Computed values

When the C–Ga complex (C_As–Ga_As) in ZB GaAs (net charge 0, electron spin 1/2, roughly Cs local symmetry) is calculated with r²SCAN on HSE06 geometries (remark: probably depends on the cell's size), the integrated spin density summed over all As sites is 0.44 electrons, the integrated spin density summed over all C sites is 0.00 electrons and the integrated spin density summed over all Ga sites is 0.56 electrons.
When As on Ge's site next to a vacancy of O in rutile GeO2 (space group P42/mnm) (charge 0, spin 1/2, about Cs symmetry) is calculated with r²SCAN on HSE06 geometries (remark: this charge is never the stable one), the integrated spin density summed over all As sites is 0.08 electrons, the integrated spin density summed over all Ge sites is 0.45 electrons and the integrated spin density summed over all O sites is 0.47 electrons.